Simulation summary

HSE06 gives iridium palladium nickel silicide (IrPdNi₂Si₂) [P4mm, tetragonal] (remark: without LO-TO splitting) a maximum zone-center phonon frequency (no LO-TO splitting) of 448 1/cm.

PET-OMAD-S+D3(BJ) (machine-learned potential) predicts that Al₄P₂AsSb [Pmm2, orthorhombic] (under 0.5 GPa pressure) has a mean atomic volume of 22 Å³ per atom.

PET-OMAD-S (machine-learned potential) gives the Pt-Ag-Zn compound Pt₂AgZn [Pmmm, orthorhombic] a formation energy per atom of -0.2 eV/atom.

HSE06 predicts that PtZn3 [Pmm2] has a mean atomic volume of 14 Å³ per atom.

PBEsol gives Al₃NAs₂ [I4̄m2, tetragonal] (under 16 GPa pressure) a mean atomic volume of 15 Å³ per atom.

HSE06 gives MoSe2 [P42/mnm] a lowest ω_opt(Γ) (< 0 if imaginary) of -47.49 1/cm.

LDA predicts that the Zr-Pt-In compound ZrPtIn [F4̄3m, cubic] (remark: without LO-TO splitting) has a maximum zone-center phonon frequency (no LO-TO splitting) of 182 1/cm.

PBEsol+SOC predicts that hcp rhodium has an average DOS within approximately ±0.2 eV of the Fermi level of 1.668 states/eV per atom.

PBEsol predicts that the Y-Sc-Pt-Pd compound YSc₂Pt₆Pd₃ [C2/m, monoclinic] has a mean atomic volume of 16 Å³ per atom.

MACE-MPA-0 (machine-learned potential) gives Pt3S8 [R-3] (remark: doubtful: it relaxed to a cell whose proportions differ from the given one's by over 8%) a highest Γ-point phonon frequency of the simulation cell of 457.6 1/cm.

LDA predicts that Pb₃SSe₂ [C2/c, monoclinic] has a lowest ω_opt(Γ) (< 0 if imaginary) of 32.12 1/cm.

MEAM (force field) predicts that Mn3FeNi2 [P4/mmm] (+3% biaxial strain in the (110) plane) (remark: without LO-TO splitting) has a maximum zone-center phonon frequency (no LO-TO splitting) of 310 1/cm.